harmonic transition-state theory on rev-vdW-DF2 predicts that the reaction Al(CH3CH(CH2)CH3)I* → Al(CH3CH(CH2)CH3)* + I* on Al-terminated θ-CuAl2(001) (remark: this method missed its lab check on barriers) has a log₁₀ of the forward rate constant kf (s⁻¹) at 200 °C of 9.9, a log₁₀ of the forward rate constant kf (s⁻¹) at 300 °C of 10.4, a log₁₀ of the forward rate constant kf (s⁻¹) at 400 °C of 10.7 and a log10 of the reverse rate constant in s⁻¹ at 300 °C, per site at unit coverages of 11.5. harmonic transition-state theory on RPBE//rev-vdW-DF2 gives the decomposition of adsorbed SiCl₃N(C(CH₃)(NCH₃))(CH₃) to adsorbed SiCl₂N(C(CH₃)(NCH₃))(CH₃) and adsorbed Cl over the Ru/Si-terminated (110) surface of RuSi in the CsCl structure (remark: an adsorbed state has a lower form, perhaps behind a barrier; a lower, chelated state may have been missed; the reactant is unbound in this method, so this means little) a log₁₀ of the forward rate constant kf (s⁻¹) at 200 °C of -2.0, a log₁₀ of the forward rate constant kf (s⁻¹) at 300 °C of 0.4 and a log₁₀ of the forward rate constant kf (s⁻¹) at 400 °C of 2.2. harmonic transition-state theory on rev-vdW-DF2 gives the reaction of adsorbed TiI₂ with adsorbed H to give adsorbed TiI and adsorbed HI on Al-terminated γ-TiAl(110) (remark: this method missed its lab check on barriers; only an estimate, as no saddle converged) a lg(kf/s⁻¹) at 200 °C, site-normalised, unit coverages of -11.0, a lg(kf/s⁻¹) at 300 °C, site-normalised, unit coverages of -6.5, a lg(kf/s⁻¹) at 400 °C, site-normalised, unit coverages of -3.3 and a log10 of the reverse rate constant in s⁻¹ at 300 °C, per site at unit coverages of 13.1. harmonic transition-state theory on RPBE//rev-vdW-DF2 gives *AlH₃ + *ScCl₃ → *AlH₃Cl + *ScCl₂ on the mixed Al/Sc-terminated Al₃Sc(111) surface (remark: the saddle is only one stage's, and another may be higher; DFT didn't follow the whole path) a lg(kf/s⁻¹) at 200 °C, site-normalised, unit coverages of 3.5, a lg(kf/s⁻¹) at 300 °C, site-normalised, unit coverages of 5.3 and a lg(kf/s⁻¹) at 400 °C, site-normalised, unit coverages of 6.6. harmonic transition-state theory on rev-vdW-DF2 gives *RuH(PF₃)₄ → *RuH(PF₃)₃ + *PF₃ on the Al-terminated (100) facet of RuAl (remark: this method missed its lab check on barriers) a log₁₀ of the forward rate constant kf (s⁻¹) at 200 °C of 1.8, a log₁₀ of the forward rate constant kf (s⁻¹) at 300 °C of 3.7 and a log₁₀ of the forward rate constant kf (s⁻¹) at 400 °C of 5.1. harmonic transition-state theory on RPBE//rev-vdW-DF2 predicts that the reaction Ir(Me-amd)* + H* → Ir* + HMe-amd* on Al/Ir-terminated IrAl(110) (HMe-amd: N,N'-dimethylacetamidine, Me-amd: N,N'-dimethylacetamidinate) has a lg(kf/s⁻¹) at 200 °C, site-normalised, unit coverages of -6.7, a lg(kf/s⁻¹) at 300 °C, site-normalised, unit coverages of -3.7, a lg(kf/s⁻¹) at 400 °C, site-normalised, unit coverages of -1.5 and a log10 of the reverse rate constant in s⁻¹ at 300 °C, per site at unit coverages of 12.4. harmonic transition-state theory on rev-vdW-DF2 predicts that the reaction Ir(cod)* → Ir(cyclo[CCH2CH2CHCHCH2CH2CH])* + H* on Ir(211) (cod: 1,5-cyclooctadiene) (remark: this method missed its lab check on barriers) has a log₁₀ of the forward rate constant kf (s⁻¹) at 200 °C of 12.1, a log₁₀ of the forward rate constant kf (s⁻¹) at 300 °C of 12.2, a log₁₀ of the forward rate constant kf (s⁻¹) at 400 °C of 12.2 and a log10 of the reverse rate constant in s⁻¹ at 300 °C, per site at unit coverages of 6.2. harmonic transition-state theory on r2SCAN+rVV10//rev-vdW-DF2 predicts that the fragmentation of surface-bound CH₂CCHCCH into CH₂CCHC and CH adsorbates on NiSi(010) (Ni and Si in the terminating layer, unit cell edges b < a < c) (remark: the same calculation in rev-vdW-DF2 missed its lab check on barriers) has a log₁₀ of the forward rate constant kf (s⁻¹) at 200 °C of -3.9, a log₁₀ of the forward rate constant kf (s⁻¹) at 300 °C of -0.8, a log₁₀ of the forward rate constant kf (s⁻¹) at 400 °C of 1.3, a log10 of the reverse rate constant in s⁻¹ at 300 °C, per site at unit coverages of -0.7 and a log10 of the reactive sticking probability at 300 °C of 0.0. harmonic transition-state theory on optB88-vdW//rev-vdW-DF2 gives the reaction CH3CHC(O)CHCHCCH* + O* → CH2CHC(O)CHCHCCH* + OH* on Mo(110) (remark: the same calculation in rev-vdW-DF2 missed its lab check on barriers) a lg(kf/s⁻¹) at 200 °C, site-normalised, unit coverages of -1.7, a lg(kf/s⁻¹) at 300 °C, site-normalised, unit coverages of 0.8, a lg(kf/s⁻¹) at 400 °C, site-normalised, unit coverages of 2.5 and a log10 of the reverse rate constant in s⁻¹ at 300 °C, per site at unit coverages of 5.9. harmonic transition-state theory on RPBE//rev-vdW-DF2 gives the dissociation of adsorbed CHCHCHC to adsorbed CHCHC and CH on Si-terminated HfSi(210) (lattice constants b < c < a) a log₁₀ of the forward rate constant kf (s⁻¹) at 200 °C of -1.6, a log₁₀ of the forward rate constant kf (s⁻¹) at 300 °C of 0.9, a log₁₀ of the forward rate constant kf (s⁻¹) at 400 °C of 2.8 and a log10 of the reverse rate constant in s⁻¹ at 300 °C, per site at unit coverages of 3.0. harmonic transition-state theory on rev-vdW-DF2 gives the reaction Ta((CH3)3CN)(CH3NCH2)(N(CH3)2)2* → Ta((CH3)3CN)(N(CH3)2)2* + CH3NCH2* on Si-terminated TaSi2(10-12) (remark: this method missed its lab check on barriers) a log₁₀ of the forward rate constant kf (s⁻¹) at 200 °C of 4.3, a log₁₀ of the forward rate constant kf (s⁻¹) at 300 °C of 5.7, a log₁₀ of the forward rate constant kf (s⁻¹) at 400 °C of 6.8 and a log10 of the reverse rate constant in s⁻¹ at 300 °C, per site at unit coverages of -4.3. harmonic transition-state theory on r2SCAN+rVV10//rev-vdW-DF2 predicts that the reaction WBr* → W* + Br* on Si-terminated tetragonal WSi2(112) (remark: the same calculation in rev-vdW-DF2 missed its lab check on barriers) has a log₁₀ of the forward rate constant kf (s⁻¹) at 200 °C of -1.7, a log₁₀ of the forward rate constant kf (s⁻¹) at 300 °C of 0.8, a log₁₀ of the forward rate constant kf (s⁻¹) at 400 °C of 2.5 and a log10 of the reverse rate constant in s⁻¹ at 300 °C, per site at unit coverages of 10.0. harmonic transition-state theory on optB88-vdW//rev-vdW-DF2 predicts that the reaction Ir(EtCp)(cod)* + H* → Ir(cod)* + EtCpH* on Si-terminated IrSi(011) (axes b < a < c) (EtCpH: 1-ethylcyclopentadiene, cod: 1,5-cyclooctadiene) (remark: the same calculation in rev-vdW-DF2 missed its lab check on barriers; the path may rise further; the barrier may be far too high, as the path may not begin at the reactant's lowest pose; only an estimate, as no saddle converged) has a lg(kf/s⁻¹) at 200 °C, site-normalised, unit coverages of -8.7, a lg(kf/s⁻¹) at 300 °C, site-normalised, unit coverages of -5.1, a lg(kf/s⁻¹) at 400 °C, site-normalised, unit coverages of -2.5 and a log10 of the reverse rate constant in s⁻¹ at 300 °C, per site at unit coverages of -23.4. harmonic transition-state theory on RPBE//rev-vdW-DF2 gives CH₂C(C)CC(CH)CH₂* + O* → CH₂C(C)CC(CH)CH* + OH* on Ru(101̄5) a lg(kf/s⁻¹) at 200 °C, site-normalised, unit coverages of -5.5, a lg(kf/s⁻¹) at 300 °C, site-normalised, unit coverages of -2.2, a lg(kf/s⁻¹) at 400 °C, site-normalised, unit coverages of 0.1 and a log10 of the reverse rate constant in s⁻¹ at 300 °C, per site at unit coverages of 4.1. harmonic transition-state theory on RPBE//rev-vdW-DF2 gives the reaction CH3CHCH3* → CH3CCH3* + H* on Si-terminated NiSi2(111) a log₁₀ of the forward rate constant kf (s⁻¹) at 200 °C of -6.5, a log₁₀ of the forward rate constant kf (s⁻¹) at 300 °C of -3.1, a log₁₀ of the forward rate constant kf (s⁻¹) at 400 °C of -0.7 and a log10 of the reverse rate constant in s⁻¹ at 300 °C, per site at unit coverages of 7.2. harmonic transition-state theory on RPBE//rev-vdW-DF2 gives loss of one F atom from adsorbed Al(CH₃)ClF to the surface, forming Al(CH₃)Cl* and F*, on Al-terminated Al₃Ta(110) a log₁₀ of the forward rate constant kf (s⁻¹) at 200 °C of 6.7, a log₁₀ of the forward rate constant kf (s⁻¹) at 300 °C of 7.9, a log₁₀ of the forward rate constant kf (s⁻¹) at 400 °C of 8.7, a log10 of the reverse rate constant in s⁻¹ at 300 °C, per site at unit coverages of 13.0 and a log10 of the reactive sticking probability at 300 °C of 0.0. harmonic transition-state theory on r2SCAN+rVV10//rev-vdW-DF2 predicts that the dissociation of adsorbed CHCCHCC to adsorbed CCCHCC and H on Sc/Si-terminated ScSi(010) (unit cell with c < a < b) (remark: the same calculation in rev-vdW-DF2 missed its lab check on barriers) has a log₁₀ of the forward rate constant kf (s⁻¹) at 200 °C of 3.8, a log₁₀ of the forward rate constant kf (s⁻¹) at 300 °C of 5.5, a log₁₀ of the forward rate constant kf (s⁻¹) at 400 °C of 6.6 and a log10 of the reverse rate constant in s⁻¹ at 300 °C, per site at unit coverages of 5.2. harmonic transition-state theory on RPBE//rev-vdW-DF2 gives Ti(NH₂)I* + H* -> Ti(NH₂)* + HI* on N/Ti-terminated TiN (100) (remark: no saddle, and the path may rise further) a lg(kf/s⁻¹) at 200 °C, site-normalised, unit coverages of -14.0, a lg(kf/s⁻¹) at 300 °C, site-normalised, unit coverages of -9.1, a lg(kf/s⁻¹) at 400 °C, site-normalised, unit coverages of -5.6 and a log10 of the reverse rate constant in s⁻¹ at 300 °C, per site at unit coverages of 13.1. harmonic transition-state theory on rev-vdW-DF2 predicts that the reaction Ti(cyclo[CCHCHCHCH])(N(CH3)2)3* → Ti(N(CH3)2)3* + cyclo[CCHCHCHCH]* on Si-terminated C54-TiSi2(111) (remark: this method missed its lab check on barriers; the surface itself rearranges; DFT didn't follow the whole path) has a log₁₀ of the forward rate constant kf (s⁻¹) at 200 °C of 4.4, a log₁₀ of the forward rate constant kf (s⁻¹) at 300 °C of 5.8, a log₁₀ of the forward rate constant kf (s⁻¹) at 400 °C of 6.7 and a log10 of the reverse rate constant in s⁻¹ at 300 °C, per site at unit coverages of 4.4. harmonic transition-state theory on rev-vdW-DF2 predicts that the reaction Al(hfac)(CH3)* → Al(CH3)* + hfac* on Cu(111) (hfac: hexafluoroacetylacetonate) (remark: this method missed its lab check on barriers) has a log₁₀ of the forward rate constant kf (s⁻¹) at 200 °C of -3.4, a log₁₀ of the forward rate constant kf (s⁻¹) at 300 °C of -0.5, a log₁₀ of the forward rate constant kf (s⁻¹) at 400 °C of 1.6 and a log10 of the reverse rate constant in s⁻¹ at 300 °C, per site at unit coverages of 12.6. harmonic transition-state theory on optB88-vdW//rev-vdW-DF2 predicts that the surface reaction CH₃CHCH_ads → CH₃CCH_ads + H_ads on single-crystal Rh(111) (remark: the same calculation in rev-vdW-DF2 missed its lab check on barriers) has a log₁₀ of the forward rate constant kf (s⁻¹) at 200 °C of 10.7, a log₁₀ of the forward rate constant kf (s⁻¹) at 300 °C of 11.1, a log₁₀ of the forward rate constant kf (s⁻¹) at 400 °C of 11.4 and a log10 of the reverse rate constant in s⁻¹ at 300 °C, per site at unit coverages of 6.7. harmonic transition-state theory on rev-vdW-DF2 predicts that the reaction Mo((CH3)3CN)2(HN(CH3)2)(N(CH3)2)(NH)* → Mo((CH3)3CN)2(N(CH3)2)(NH)* + HN(CH3)2* on Mo/N-terminated β-Mo2N(001) (remark: this method missed its lab check on barriers) has a log₁₀ of the forward rate constant kf (s⁻¹) at 200 °C of 12.3, a log₁₀ of the forward rate constant kf (s⁻¹) at 300 °C of 12.5 and a log₁₀ of the forward rate constant kf (s⁻¹) at 400 °C of 12.6. harmonic transition-state theory on optB88-vdW//rev-vdW-DF2 predicts that the reaction Co(tmeda)Cl2* + SiCl3* → Co(tmeda)Cl* + SiCl4* on Si-terminated CoSi2(111) (tmeda: tetramethylethylenediamine) (remark: the same calculation in rev-vdW-DF2 missed its lab check on barriers; close to its periodic image, so may depend on the cell's size; further bonds break past the saddle) has a lg(kf/s⁻¹) at 200 °C, site-normalised, unit coverages of 9.4, a lg(kf/s⁻¹) at 300 °C, site-normalised, unit coverages of 9.7, a lg(kf/s⁻¹) at 400 °C, site-normalised, unit coverages of 9.9 and a log10 of the reverse rate constant in s⁻¹ at 300 °C, per site at unit coverages of 11.7. harmonic transition-state theory on rev-vdW-DF2 predicts that the reaction Rh(acac)3* → Rh(CH3C(O)CC(CH3)O)(acac)2* + H* on Al/Rh-terminated RhAl(110) (acac: acetylacetonate) (remark: this method missed its lab check on barriers) has a log₁₀ of the forward rate constant kf (s⁻¹) at 200 °C of 5.4, a log₁₀ of the forward rate constant kf (s⁻¹) at 300 °C of 6.8, a log₁₀ of the forward rate constant kf (s⁻¹) at 400 °C of 7.7 and a log10 of the reactive sticking probability at 300 °C of -4.8. harmonic transition-state theory on RPBE//rev-vdW-DF2 gives the reaction MoCl* → Mo* + Cl* on Mo/Si-terminated tetragonal MoSi2(110) a log₁₀ of the forward rate constant kf (s⁻¹) at 200 °C of 1.0, a log₁₀ of the forward rate constant kf (s⁻¹) at 300 °C of 3.0, a log₁₀ of the forward rate constant kf (s⁻¹) at 400 °C of 4.4 and a log10 of the reverse rate constant in s⁻¹ at 300 °C, per site at unit coverages of 10.9. harmonic transition-state theory on RPBE//rev-vdW-DF2 predicts that the reaction CCHCH2O* → CCHCHO* + H* on Co(0001) has a log₁₀ of the forward rate constant kf (s⁻¹) at 200 °C of 5.3, a log₁₀ of the forward rate constant kf (s⁻¹) at 300 °C of 6.7, a log₁₀ of the forward rate constant kf (s⁻¹) at 400 °C of 7.7 and a log10 of the reverse rate constant in s⁻¹ at 300 °C, per site at unit coverages of 2.2. harmonic transition-state theory on RPBE//rev-vdW-DF2 predicts that the Langmuir–Hinshelwood step H₂O* + I* → HI* + OH* on the Si termination of RhSi(011) (structure type MnP, lattice constants b < a < c) (remark: a lower minimum lies just before the saddle; the saddle is mainly another motion than the bond's breaking) has a lg(kf/s⁻¹) at 200 °C, site-normalised, unit coverages of 10.5, a lg(kf/s⁻¹) at 300 °C, site-normalised, unit coverages of 10.7 and a lg(kf/s⁻¹) at 400 °C, site-normalised, unit coverages of 11.0. harmonic transition-state theory on optB88-vdW//rev-vdW-DF2 gives AlClI₃* → AlI₃* + Cl* on Al/Co-terminated CoAl(110) (remark: the same calculation in rev-vdW-DF2 missed its lab check on barriers; a lower path, on which other bonds change too, may exist; the saddle is mainly another motion than the bond's breaking) a log₁₀ of the forward rate constant kf (s⁻¹) at 200 °C of 6.1, a log₁₀ of the forward rate constant kf (s⁻¹) at 300 °C of 7.2 and a log₁₀ of the forward rate constant kf (s⁻¹) at 400 °C of 7.9. harmonic transition-state theory on optB88-vdW//rev-vdW-DF2 gives the reaction TiCl4* + SiH3* → TiCl3* + SiH3Cl* on Si-terminated TiSi(210) (axes b < c < a) (remark: the same calculation in rev-vdW-DF2 missed its lab check on barriers) a lg(kf/s⁻¹) at 200 °C, site-normalised, unit coverages of 3.9, a lg(kf/s⁻¹) at 300 °C, site-normalised, unit coverages of 5.5, a lg(kf/s⁻¹) at 400 °C, site-normalised, unit coverages of 6.6 and a log10 of the reverse rate constant in s⁻¹ at 300 °C, per site at unit coverages of 6.4. harmonic transition-state theory on RPBE//rev-vdW-DF2 predicts that the dissociation of adsorbed CH₃N into adsorbed CH₃ and adsorbed N on the N-terminated (101̄1) surface of ε-TaN has a log₁₀ of the forward rate constant kf (s⁻¹) at 200 °C of -2.0, a log₁₀ of the forward rate constant kf (s⁻¹) at 300 °C of 0.7, a log₁₀ of the forward rate constant kf (s⁻¹) at 400 °C of 2.5 and a log10 of the reverse rate constant in s⁻¹ at 300 °C, per site at unit coverages of -3.8. harmonic transition-state theory on r2SCAN+rVV10//rev-vdW-DF2 gives the surface reaction CH₃CH(CH₃)NCHCNC(CH₂)CH₂_ads → CH₃CH(CH₂)NCHCNC(CH₂)CH₂_ads + H_ads on single-crystal Ni(111) (remark: the same calculation in rev-vdW-DF2 missed its lab check on barriers; its magnetic state may differ from rev-vdW-DF2's) a log₁₀ of the forward rate constant kf (s⁻¹) at 200 °C of 5.9, a log₁₀ of the forward rate constant kf (s⁻¹) at 300 °C of 7.0, a log₁₀ of the forward rate constant kf (s⁻¹) at 400 °C of 7.9 and a log10 of the reverse rate constant in s⁻¹ at 300 °C, per site at unit coverages of 6.5. harmonic transition-state theory on RPBE//rev-vdW-DF2 gives the surface reaction Al(C₂H₅)₃Cl_ads → Al(C₂H₅)₂Cl_ads + C₂H₅_ads at the Al/Ni-terminated (110) surface of NiAl a log₁₀ of the forward rate constant kf (s⁻¹) at 200 °C of 9.4, a log₁₀ of the forward rate constant kf (s⁻¹) at 300 °C of 10.1, a log₁₀ of the forward rate constant kf (s⁻¹) at 400 °C of 10.6 and a log10 of the reverse rate constant in s⁻¹ at 300 °C, per site at unit coverages of 5.3.